Q: What does r2SCAN+rVV10 give for a ferroelectric Pca2_1 Hf₀.₅Zr₀.₅O₂(001) film sandwiched between Mo(110) electrodes under short-circuit conditions (8 cation planes thick, ordered alloy, bcc Mo strained to fit the film, abrupt single-domain model, polarization counted from cubic fluorite, with 1/2 F added for each outermost cation at its top interface, at the top electrode) (remark: this method missed its lab check; includes any change in the interface's bonding)?
A: The electron barrier change ΔΦn upon polarization switching (away from the electrode minus toward it) is -0.35 eV, the change in electron Schottky barrier height on polarization reversal, scaled to a thick film (P away from minus toward the electrode) is -0.33 eV and the eff. screening length is -0.027 angstrom.